Simulation summary

* amorphous Si₄₂C₁₀O₆₄ cell representing H-free SiOC with 9 at.% C, one HCl molecule, most favorable site in one cell, center to nearest glass atom 3.31 Å before insertion, shortest contact after insertion 2.15 Å for H–O, no thermal motion: r2SCAN+rVV10 (remark: the glass is a bond-switching model; for the intact gas, which may also react with the glass) largest harmonic wavenumber of the guest species with the host immobilized 2820 cm-1, 2nd largest harmonic wavenumber of the guest species with the host immobilized 320 cm-1, 3rd largest harmonic wavenumber of the guest species with the host immobilized 180 cm-1, ω_harm of the guest (4th highest mode, fixed host) 80 cm-1, ω_harm of the guest (5th highest mode, fixed host) 70 cm-1, ω_harm of the guest (6th highest mode, fixed host) 60 cm-1
* methylated silica glass (SiCOH) with three Si atoms per methyl group (simulation cell Si₃₀C₁₀O₅₅H₃₀), one CO molecule, most favorable site in one cell, center to nearest glass atom 2.81 Å before insertion, shortest contact after insertion 2.87 Å for C–H, no thermal motion: r2SCAN+rVV10 (remark: the glass is a bond-switching model) largest harmonic wavenumber of the guest species with the host immobilized 2180 cm-1, 2nd largest harmonic wavenumber of the guest species with the host immobilized 110 cm-1, 3rd largest harmonic wavenumber of the guest species with the host immobilized 90 cm-1, ω_harm of the guest (4th highest mode, fixed host) 70 cm-1, ω_harm of the guest (5th highest mode, fixed host) 50 cm-1, ω_harm of the guest (6th highest mode, fixed host) 40 cm-1
* low-density non-crystalline SiO₂, one H2 molecule, saddle-point configuration at one amorphous cell's Si9O9 ring bottleneck, nearest atom 2.32 Å from the center in the gas-free matrix, minimum penetrant–matrix distance H–O 2.15 Å: r2SCAN+rVV10 (remark: the glass is a bond-switching model) largest harmonic wavenumber of the guest species with the host immobilized 4440 cm-1, 2nd largest harmonic wavenumber of the guest species with the host immobilized 550 cm-1, 3rd largest harmonic wavenumber of the guest species with the host immobilized 380 cm-1, ω_harm of the guest (4th highest mode, fixed host) 250 cm-1
* hydrogenated amorphous carbon (a-C:H) with 36% H (modelled as C96H54), one HF molecule, at one cell's bottleneck, in a ring of 24 C atoms, centred 1.69 Å from the nearest atom of the undisturbed glass, closest contact H to C 1.76 Å, at the transition state: r2SCAN+rVV10 (remark: the glass is a bond-switching model) largest harmonic wavenumber of the guest species with the host immobilized 3270 cm-1, 2nd largest harmonic wavenumber of the guest species with the host immobilized 730 cm-1, 3rd largest harmonic wavenumber of the guest species with the host immobilized 570 cm-1, ω_harm of the guest (4th highest mode, fixed host) 360 cm-1, ω_harm of the guest (5th highest mode, fixed host) 150 cm-1
* ZrO₂ with an amorphous structure, one H2 molecule, most favorable site in one cell, center to nearest glass atom 2.37 Å before insertion, shortest contact after insertion 2.31 Å for H–O, no thermal motion: r2SCAN+rVV10 (remark: a learned potential made the glass; for the intact gas, which may also react with the glass) largest harmonic wavenumber of the guest species with the host immobilized 4220 cm-1, 2nd largest harmonic wavenumber of the guest species with the host immobilized 770 cm-1, 3rd largest harmonic wavenumber of the guest species with the host immobilized 640 cm-1, ω_harm of the guest (4th highest mode, fixed host) 560 cm-1, ω_harm of the guest (5th highest mode, fixed host) 470 cm-1, ω_harm of the guest (6th highest mode, fixed host) 340 cm-1
* FSG dielectric (SiOF) with [F] = 7 at.% (Si₃₆F₈O₆₈), one He atom, saddle-point configuration at one amorphous cell's Si8O8 ring bottleneck, nearest atom 2.41 Å from the center in the gas-free matrix, minimum penetrant–matrix distance He–O 2.52 Å: r2SCAN+rVV10 (remark: the glass is a bond-switching model) largest harmonic wavenumber of the guest species with the host immobilized 340 cm-1, 2nd largest harmonic wavenumber of the guest species with the host immobilized 140 cm-1
* amorphous SiOCN with 11% H (modelled as Si40O40N18C10H14), one He atom, at one cell's lowest site, centred 2.69 Å from the nearest atom of the undisturbed glass, closest contact He to H 2.69 Å, at rest: r2SCAN+rVV10 (remark: the glass is a bond-switching model) largest harmonic wavenumber of the guest species with the host immobilized 90 cm-1, 2nd largest harmonic wavenumber of the guest species with the host immobilized 80 cm-1
* amorphous Si₂₈B₆P₄O₇₅ (BPSG, 3 B : 2 P : 14 Si), one H2O molecule, most favorable site in one cell, center to nearest glass atom 1.93 Å before insertion, shortest contact after insertion 1.36 Å for H–O, no thermal motion: r2SCAN+rVV10 (remark: the glass is a bond-switching model) ω_harm of the guest (7th highest mode, fixed host) 540 cm-1, ω_harm of the guest (8th highest mode, fixed host) 360 cm-1, ω_harm of the guest (9th highest mode, fixed host) 290 cm-1
* a-SiCN:H with 39 at.% H (modeled as Si₃₆N₂₂C₂₈H₅₄), one HCl molecule, at the transition state in the bottleneck of one cell, centered 1.8 Å from the nearest atom of the unperturbed glass, shortest contact H···H 1.83 Å: r2SCAN+rVV10 (remark: the glass is a bond-switching model; for the intact gas, which may also react with the glass; what the saddle joins is unconfirmed; the top is approximate, as no saddle converged) largest harmonic wavenumber of the guest species with the host immobilized 2680 cm-1, 2nd largest harmonic wavenumber of the guest species with the host immobilized 420 cm-1, 3rd largest harmonic wavenumber of the guest species with the host immobilized 350 cm-1, ω_harm of the guest (4th highest mode, fixed host) 150 cm-1, ω_harm of the guest (5th highest mode, fixed host) 80 cm-1
* HfSiO₄ with an amorphous structure, one H2 molecule, diffusion-path bottleneck for a single cell, surrounding ring of 4 Hf, 2 Si and 6 O, nearest atom of the undisturbed glass 2 Å from the centre, closest gas–glass pair H–O at 2.10 Å, evaluated at the transition state: r2SCAN+rVV10 (remark: a learned potential made the glass) largest harmonic wavenumber of the guest species with the host immobilized 4440 cm-1, 2nd largest harmonic wavenumber of the guest species with the host immobilized 760 cm-1, 3rd largest harmonic wavenumber of the guest species with the host immobilized 460 cm-1, ω_harm of the guest (4th highest mode, fixed host) 370 cm-1, ω_harm of the guest (5th highest mode, fixed host) 280 cm-1
* phosphosilicate glass with one P to eight Si (modelled as Si32P4O74), one triplet O2 molecule, at one cell's lowest site, centred 3.21 Å from the nearest atom of the undisturbed glass, closest contact O to O 3.22 Å, at rest: r2SCAN+rVV10 (remark: the glass is a bond-switching model; the search can miss sites where the gas takes an electron or reacts) largest harmonic wavenumber of the guest species with the host immobilized 1630 cm-1, 2nd largest harmonic wavenumber of the guest species with the host immobilized 90 cm-1, 3rd largest harmonic wavenumber of the guest species with the host immobilized 70 cm-1, ω_harm of the guest (4th highest mode, fixed host) 60 cm-1, ω_harm of the guest (5th highest mode, fixed host) 50 cm-1, ω_harm of the guest (6th highest mode, fixed host) 40 cm-1
* Al₂SiO₅ with an amorphous structure, one He atom, most favorable site in one cell, center to nearest glass atom 2.96 Å before insertion, shortest contact after insertion 2.97 Å for He–O, no thermal motion: r2SCAN+rVV10 (remark: a learned potential made the glass) largest harmonic wavenumber of the guest species with the host immobilized 120 cm-1, 2nd largest harmonic wavenumber of the guest species with the host immobilized 90 cm-1, 3rd largest harmonic wavenumber of the guest species with the host immobilized 60 cm-1